First-principles data

Compound & Symmetry & Method & Theoretical band gap [eV] \\
\hline
In3Al2Sb3P2 & #12 & PBEsol & 0.0 \\